formula  symmetry  case  method  remark  result  experiment
O4SnSr3  Pbcm  -  r²SCAN  -  net magnetization 0.00 Bohr magnetons per atom  -
Nb6Mn6ZnGaSi4  P-62m  -  r²SCAN  -  net magnetization 0.95 Bohr magnetons per atom  -
Be4C3Zr  R-3m  -  r²SCAN  -  bulk modulus B0 212 GPa  -
Ba3Nb2Tc2O12  Pn-3m  -  HSE06  -  V/N 13.5 Å³/atom  -
Ga2S6SiZn  Pna2_1  -  r²SCAN+rVV10  -  formation energy per atom -0.83 eV atom⁻¹  -
As3O12Rb3Y2  C2/c  -  r²SCAN  -  electronic part of the relative permittivity at the r²SCAN level 2.98  -
Mo2MnAl2B2  Cmmm  -  r²SCAN  -  D_calc 6.48 g/cm³; energy relative to competing phases 34 meV/atom; cohesive energy per atom 5.29 eV atom⁻¹; electronic density of states at the Fermi level N(EF) 0.30 per eV per atom  -
Mn13O24P2  F222  -  r²SCAN+U  -  net magnetization 1.36 Bohr magnetons per atom  -
BaCu2S2  Pnma  (001) surface  r²SCAN  perhaps lowered by a distortion  γ_surf 0.64 J/m²  -
Na2HgO2  I4/mmm  -  AFQMC on cohesion (with the RPA's size correction)  -  AFQMC atomization energy per atom 2.84 eV atom⁻¹; relative correlation contribution to the cohesive energy 56 %  -
MgO4Sc2  Pbam  -  HSE06  -  computed energy gap 4.12 eV  -
AlCa3Sb4Y  Pnma  NM calculation  r²SCAN  -  formation energy per atom -1.06 eV atom⁻¹  -
Ti3BeO  Cmcm  -  r²SCAN  -  modulus of rigidity (G) 117 GPa; E-modulus 283 GPa  -
B2Be3Si  Pnma  -  r²SCAN  -  bulk modulus B0 160 GPa  -
FeMgMnS3  P4/nmm  -  r²SCAN+rVV10  -  largest atom-resolved magnetic moment 4.17 μB; Js 0.00 T; unsigned degree of spin polarisation at EF 0.00 %; energy by which FM order is favored over the best competing order -115 meV per magnetic atom  -
FeGeSc  P-62m  double counting: fixed, kelvin: 600  PBEsol+DMFT at 600 K with a fixed double counting  -  proportion of states on the magnetic ions at the poorer edge of the DMFT band gap, defined as 0 if the gap is absent or set by a broad band 0.00 %  -
Fe2RhTa  P3m1  -  r²SCAN  the magnetic order is undecided  net magnetization 0.00 Bohr magnetons per atom  -
fcc Fe  Fm-3m  -  r²SCAN  -  D_calc 7.64 g/cm³; energy relative to competing phases 102 meV/atom; cohesive energy per atom 4.56 eV atom⁻¹; electronic density of states at the Fermi level N(EF) 0.76 per eV per atom  density 7.65 g/cm³ (γ, fcc, high-temperature phase), cohesive energy 95.2 kcal/mol, or 4.13 eV per atom (γ, standard sublimation enthalpy)
In8P6S3  Imm2  -  r²SCAN+rVV10  -  net magnetization 0.00 Bohr magnetons per atom  -
Te5Ti4  C2/m  -  r²SCAN+rVV10  the magnetic order is undecided  largest atom-resolved magnetic moment 1.09 μB; Js 0.10 T; unsigned degree of spin polarisation at EF 52 %; energy by which FM order is favored over the best competing order -9 meV per magnetic atom  -
HfRu2Te6  Pc  -  r²SCAN+rVV10  -  formation energy per atom -0.56 eV atom⁻¹  -
NaNbN2  R-3m  (10-14) surface  r²SCAN  -  γ_surf 0.74 J/m²  -
In2N3Sc2  P-4m2  -  r²SCAN  -  net magnetization 0.00 Bohr magnetons per atom  -
Al4Si3  P4/mmm  -  r²SCAN  -  formation energy per atom 0.32 eV atom⁻¹  -
Fe6CoIrPt  P-3m1  (0001) surface  r²SCAN  -  γ_surf 2.20 J/m²  -
Au2O5Pt  P-1  -  r²SCAN+rVV10  -  formation energy per atom -0.27 eV atom⁻¹  -
AgCF2O2  P2_1/c  -  r²SCAN  -  V/N 13.7 Å³/atom  -
Ge4MoP4  P-1  -  r²SCAN+rVV10  -  formation energy per atom -0.11 eV atom⁻¹  -
As2Se3Si3  P-1  -  r²SCAN+rVV10  -  V/N 25.4 Å³/atom  -
C4TaTc4Zr3  Pma2  (001) slab  r²SCAN  -  γ_surf 1.79 J/m²  -
Gd2MoO5  C2/m  -  r²SCAN  -  computed energy gap 0.00 eV  -
Mn4Ta3Zr  Im-3m  (100) slab, NM calculation  r²SCAN  -  γ_surf 3.53 J/m²  -